Computed values

cubic SrMn3O4 (P-43m) was studied in HSE06 hybrid DFT, where its largest atomic magnetic moment equals 4.05 μB, its spontaneous magnetization equals 0.00 T and its lowest energy among non-FM spin configurations, referenced to FM equals -118 meV per magnetic atom.
triclinic Cu2FeAlO5 (P-1) was studied in r²SCAN+U, where its largest atomic magnetic moment equals 3.99 μB, its spontaneous magnetization equals 0.00 T and its lowest energy among non-FM spin configurations, referenced to FM equals -67 meV per magnetic atom.
Within r2SCAN meta-GGA, tetragonal HfMn4 (I4/m) is found to have a largest atomic magnetic moment of 3.55 μB, a spontaneous magnetization of 0.00 T, a Fermi-level spin polarization magnitude of 0.00 % and a lowest energy among non-FM spin configurations, referenced to FM of -41 meV per magnetic atom.